Computed values

| crystal | space group | system | functional | remark | result |
|---|---|---|---|---|---|
| indium zinc oxide (amorphous, 2 In per 1 Zn) | - | O atom (bonded to 3 In and 1 Zn; 3.19 Å from the defect) at interstitial H (charge -1; as a hydroxyl; nearest metals Zn at 2.1 Å, Zn at 2.4 Å, In at 2.7 Å, In at 2.8 Å and In at 2.9 Å) | HSE06 on r2SCAN geometries | such values missed their lab check; a learned potential made the glass; it may ionize in a larger cell; metals trap two of the electrons, and in HSE06 such forms are almost never as stable as charge +1 | ¹⁷O quadrupole coupling C_Q (eQV_zz/h) -2.56 MHz |
| amorphous HfO2 with 6.7 OH/nm² | - | band of the Hf-Cl stretch of Cl bonded to Hf (mixed with the antisymmetric Hf-O stretch of OH bonded to two Hf; Hf-O stretch of OH bonded to two Hf; 2 modes per cell) at the reacting site before the step O-H* + O-HfCl3* → (O)2HfCl2* + HCl (earlier: HfCl4 binds at O-H and loses Cl as HCl), 1.2 nm² cell | r2SCAN+rVV10 | one small patch, and a learned potential made the glass; less sure, as it couples to atoms that were held | weight of the assigned motion in the band 39 % |
| proton bound to O at the head-to-tail 90° domain wall on (101) in tetragonal PbTiO3 | - | charge +1, defect at (0, 0.5, 0.5) of the non-polar parent's cell, one defect per 89 Å² of wall | PBEsol on r2SCAN+rVV10 geometries | not checked against measurements; a lower bound | domain-wall propagation barrier in the absence of the defect, at equal wall area 0.047 eV |
| wurtzite AlN | P63mc | B on Al's site next to a vacancy of N, net spin 1 μB at charge +2 and 0 μB at charge +1 | DD-r2SCAN + one-dimensional multiphonon theory with HSE06 coupling | depends on where the coupling is taken; such values missed their lab check badly, and real capture can be far faster | hole trapping cross-section at 300 K, direct multiphonon mechanism, trap charge +1 before capture 1.9e-20 cm² |
| reaction Ni(CH2CHCH)(Cp)* → Ni(Cp)* + CH2CHCH* on Al-terminated NiAl(100) | - | - | rev-vdW-DF2 | this method missed its lab check; an earlier saddle may be higher | forward barrier Ea,fwd, referenced to the adsorbed reactant 0.23 eV |
| cubic strontium titanium trioxide | #221 | Ti-site Y (Y_{Ti}) | DFT-HSE06 | not checked against measurements | upper limit of the stable charge-state range 1 e |
| substitutional Hf on an Al site near the amorphous HfO2/amorphous Al2O3 interface | - | 5.1 Å into the amorphous Al2O3 from interface 1, at a site bonded to 5 O, Fermi level at the VBM of amorphous HfO2, against hcp Hf and fcc Al | DFT-r2SCAN | one site in one model; not checked against measurements | defect formation energy E_f for q = +1 -3.62 eV |
| β-Mo2N, clean (001) surface | - | ordered monolayer of the thiol C4H10S (R-SH → RS* + ½ H2, R = butyl), 5.54 molecules per nm², 1 per cell | BEEF-vdW on rev-vdW-DF2 geometries | not checked against measurements; r2SCAN+rVV10's magnetism here may be an artefact | substrate workfunction (WF) before SAM deposition 4.06 eV |
| non-crystalline In–Ga–Zn oxide with [In]:[Ga]:[Zn] = 4:1:1 | - | O atom (bonded to 1 In and 2 Zn; 3.06 Å from the defect) at interstitial H (charge -1; as H on metal; nearest metals Ga at 1.6 Å, Zn at 1.8 Å, In at 2.5 Å, Zn at 2.7 Å and Ga at 3.1 Å) | HSE06 on r2SCAN geometries | such values missed their lab check; a learned potential made the glass; usually not the lowest form at this charge; includes a lasting rearrangement of the glass | ¹⁷O quadrupole coupling C_Q (eQV_zz/h) 5.30 MHz |
| bond scission in COOH* yielding CO2* + H* on Si-terminated HfSi(210) (axes chosen so that b < c < a) | - | - | harmonic transition-state theory on RPBE//rev-vdW-DF2 | - | log10 of the rate constant of the forward reaction in s⁻¹ at 200 °C 8.9; log10 of the rate constant of the forward reaction in s⁻¹ at 300 °C 9.6; log10 of the rate constant of the forward reaction in s⁻¹ at 400 °C 10.1; log₁₀(k_−1/s⁻¹), reverse step, per site with θ = 1 for each reacting adsorbate, T = 300 °C 2.1 |
| SiC | P63mc | W on Si's site at the Si core of the basal 90° Shockley partial, 4H polytype, Burgers vector 1/3⟨1-100⟩, line along ⟨11-20⟩, glide plane (0001), core structure: glide set, with the single-period reconstruction, one defect per 12.3 Å of line | DFT-r2SCAN | this method missed its lab check in Si | segregation energy from the bulk (charge state +1) to the dislocation core (charge state 0), Fermi level at mid-gap, sign chosen so that positive means attraction 1.20 eV; dislocation binding energy of the defect with charge +1, positive if attractive 1.07 eV; dislocation binding energy of the defect with charge 0, positive if attractive 1.23 eV |
| beta-Si3N4 (0001) surface bearing 6.0 NH2 and 6.0 NH per nm² | - | etch step (*N)2(*NH)SiF + HF(g) → (*N)2SiF2···*NH2 (HF adding across the Si-N back bond (to *NH), with a neighbouring group of the surface as the proton's relay), 1.50 nm² cell | ωB97M-V//r2SCAN+rVV10 with a CCSD(T) cluster correction | not checked against measurements | adsorption energy before reaction (negative if bound) -0.64 eV |